Calculated properties

## Nb2 O8 Ti1 Zn1 (P2), V_{O}[0] defect (site 2 of 4), 24 atoms per supercell, pure elements as reference
MACE-MPA-0+D3(BJ) (machine-learned potential) results
defect formation energy: 4.7 eV

## iron monoaluminide (FeAl) (Imma), (110) surface, 9.6 Å thin film
r²SCAN results
mean distance to the nearest neighbour: 2.482 Å
distance between the film's outermost nuclei: 8.725 Å
shortest distance between two atoms: 2.397 Å

## F1 O7 Sb1 Ta2 (Cmmm)
mBJ results
remark: doubtful
hole mass (harmonic mean over directions): 2.708 m_e

## Au1 Rb1 S2 Se1 (C2/c), (100) surface, 12.1 Å thin film
HSE06 results
remark: doubtful: the cells may differ in a second way, such as a distortion that only some of them made, so their differences needn't come from the stated change
distance between the film's outermost nuclei: 11.58 Å

## ordered In0.4Ga0.6Sb (I-4m2)
HSE06 results
lattice constant a: 4.456 Å
lattice constant c: 31.56 Å
density: 5.553 g/cm³
mean distance to the nearest neighbour: 2.717 Å
shortest distance between two atoms: 2.680 Å

## C1 Sc3 (R-3m)
optB88-vdW results
calculated band gap: 0.0 eV

## CsCl-type YbPd, Pd_{Yb}[0] defect, 32 atoms/cell
r²SCAN results
mean outward shift of the defect site's first shell of neighbours: -0.022 Å
largest shift of a host atom: 0.160 Å

## ordered FrLiZn0.5Hg0.5Se2 (C222)
HSE06 results
mean electron mass: 0.18 m_e